Calculated properties

r2SCAN+rVV10//rev-vdW-DF2 predicts that BHOC(CH3)(CHC(CH3)(O))* → acac* + BH* on Mo(110) (acac: acetylacetonate) (remark: not checked against measurements) has a reaction energy (each species adsorbed separately) of -0.32 eV.
rev-vdW-DF2//r2SCAN+rVV10 predicts that the reaction [C6H15O3Si]* + Ru(PhEt)(Et-chd) → [C6H15O3Si]Ru(PhEt)* + Et-chd (Ru(PhEt)(Et-chd) = (1-ethyl-1,4-cyclohexadiene)(ethylbenzene)ruthenium) at a full inhibitor layer of trimethoxy(propyl)silane (bound by Si(nPr)(OMe)3 → SiC6H15O3* + ½ H2; 1.9 per nm²), less one molecule per cell, on clean Ru(0001) surface (1.57 nm² cell) (remark: not checked against measurements) has a reaction energy (from the separated reactants to the separated products) of 2.31 eV.
r2SCAN+rVV10 predicts that the reaction [C2H3O2]* + TiCl4 → Cl* + [C2H3O2]TiCl3 at a full inhibitor layer of acetic acid (bound by AcOH + OH* → C2H3O2* + H2O; 3.4 per nm²) on non-crystalline SiO2 with 4.1 surface OH groups per square nanometer (1.45 nm² cell) (remark: not checked against measurements; one patch of a glass that a learned potential made; the separated products may be too high; the slab has a lower form) has a reaction energy (from the separated reactants to the separated products) of 0.27 eV.